Simulation summary

[r²SCAN+rVV10] NaSnP [P6₃mc, No. 186]: bulk modulus = 36 GPa
[r²SCAN] La₈Ir₅Pd [I4̄, No. 82]: bulk modulus = 68 GPa
[r²SCAN] Cu₃In₃O₈ [P2₁/c, No. 14]: bulk modulus = 147 GPa
[r²SCAN] Ti₃IrTe₆ [R3̄, No. 148]: bulk modulus = 56 GPa